With PBEsol, we obtain for the band of the umbrella of CH3 bonded to Si (3 modes per cell) at the reacting site before the step O-SiMe3* + Al2Me6 → O-Al2Me5* + SiMe4 (earlier: SiMe3(NMe2) binds at O-H and loses NMe2 as HNMe2) on hydroxylated (101) face of α-cristobalite SiO2 with 4.9 OH nm⁻² present as single silanols (in-plane cell area of 1.6 nm²) (remark: not checked against measurements) an IR band intensity per simulation cell (electric field along the surface normal) of 24 km/mol.

Calculations on the band of the twist of GeH2 bonded to two Ge (one mode per cell) at the reacting site after the step Ge2H6(g) → Ge2H5* + H* (at neighbouring atoms of two dimers in one row (bare Si and bare Ge)) on clean Si(001)-2×1 (2.4 nm² cell) with PBEsol (remark: not checked against measurements; the product may have lower forms) yield an IR band intensity per simulation cell (electric field along the surface normal) of 1.0 km/mol.